Ta3Mo4 (space group No. 166) by r2SCAN+SOC -> calculated E_gap 0.00 eV
MgIn6Sn2 (space group P-3m1) by GGA-PBEsol -> V/N 25.4 Å³ per atom